DD-PBE0 on HSE06 geometries predicts that Cl_Si in c-Si (charge +2, spin 1/2, about C2v symmetry, nucleus: Si with 4 Si at 2.35 to 2.37 Å, 3.54 Å from the atom with the most spin, mean of 4 alike) (remark: the isotropic part lacks core polarization) has a ²⁹Si a_iso of -12.5 MHz and an axial component b of the ²⁹Si hyperfine tensor (A∥ = a + 2b) of -0.79 MHz.